In experiments on CuAlSe2 (chalcopyrite, I-42d) at ambient pressure, the band gap is 2.67 eV. LDA (VWN) predicts that CuAlSe$_2$ (copper aluminum diselenide) (space group Pm, no. 6) (at 0.5 GPa) has a calculated minimum direct energy gap of 0.754 eV.

DFT-r2SCAN predicts that ScInN$_2$ (space group R3m, no. 160) ((0001) in-plane biaxial strain of -0.5%) has a lattice parameter a of 3.489 angstrom, a c of 17.05 angstrom, a theoretical density of 5.206 g/cm³, an average nearest-neighbor distance ⟨d$_{NN}$⟩ of 2.115 angstrom, a distance from indium to the closest atom in its first coordination shell of 2.159 angstrom and a distance from indium to the furthest atom in its first coordination sphere of 2.174 angstrom.